Simulation summary

tin germanide (Sn4Ge3) (C2/m, No. 12), (001) surface, 12.3-Å-thick slab; optB88-vdW; average DOS within approximately ±0.2 eV of the Fermi level: 0.422 states/eV per atom